We ran HSE06 on a (11$\bar{2}$0)-oriented surface of hexagonal Gd$_2$O$_2$S (thickness t = 5.7 Å) and found that its EA is 1.75 eV.

We ran HISS on a (101)-oriented surface of powellite (MoCaO$_4$) (thickness t = 9.5 Å) and found that its EA is 1.81 eV.

When a (010)-oriented surface of K$_2$HSBr [P2$_1$/m] (thickness t = 9.6 Å) is calculated with r2SCAN+D4, the EA is 1.29 eV.

When a (11$\bar{2}$0)-oriented surface of ZnSrOTe [P6$_3$mc] (thickness t = 6.2 Å) is calculated with PBEsol, the EA is 2.36 eV.

When a (11$\bar{2}$0)-oriented surface of ScLuLa$_2$O$_6$ [P$\bar{6}$m2] (thickness t = 7.5 Å) is calculated with HSE06, the EA is 1.30 eV.

We ran PBEsol on the (100) surface of NaIO3 [Pnma] (12.8 Å film) and found that its EA is 3.55 eV.

We ran N12-SX on a (010)-oriented surface of Si [P2$_1$/m] (7.7 Å slab, dangling bonds saturated with H) and found that its EA is 2.69 eV.

We ran HSE06 on the (110) surface of CsO [Cmce] (15.9 Å film) and found that its EA is 0.64 eV.